Calculated properties

Ba2ErPuO6 (C2/m)
functional: HSE
remark: 4f levels left out
calculated direct band gap: 3.15 eV

ordered BaZnGe0.5Si0.5 (P-6m2, #187)
functional: r²SCAN
first-neighbor distance r(Zn–Ge): 2.53 Å
first-neighbor distance r(Zn–Si): 2.53 Å
first-neighbor distance r(Ba–Zn): 3.52 Å

Cr-Ni-Ir compound Cr2NiIr2 (C2/m, #12)
functional: r²SCAN
bulk modulus B: 219 GPa

titanium tantalum carbide Ti5TaC3 (C2/m, #12)
functional: r²SCAN
Re εr at 633 nm wavelength: 5.7
imaginary part of the relative permittivity at 633 nm: 15

RhCuZn3 (Cmcm)
functional: r²SCAN
electric field gradient Vzz at Rh: 3.72 ×10²¹ V/m²
EFG asymmetry (Rh): 0.09
electric field gradient Vzz at Cu: 4.35 ×10²¹ V/m²
EFG asymmetry (Cu): 0.06
magnitude of the Cu quadrupole coupling constant: 23.2 MHz
maximum copper nuclear quadrupole resonance (NQR) frequency: 11.6 MHz

Zr-Co-Ru compound Zr8Co2Ru (C2/m, #12), 99Ru Mössbauer resonance
functional: r²SCAN
Ru isomer shift δ (vs. Ru metal): 0.22 mm/s
nuclear quadrupole coupling constant of ruthenium: -0.24 mm/s
electric field gradient Vzz at Ru: -3.14 ×10²¹ V/m²
EFG asymmetry (Ru): 0.38

Li2PdRhF8 (Cmmm)
functional: r²SCAN
opposite-spin valence band edge below the VBM: 0.02 eV
opposite-spin conduction band edge above the CBM: 0.42 eV

CaZr2Zn6 (P6/mmm)
functional: r²SCAN
volume-normalised absorption cross-section of a small spherical particle in water over 400–700 nm: 22 μm²/μm³
volume-normalised absorption cross-section of a small spherical particle in water over 700–1350 nm: 5.4 μm²/μm³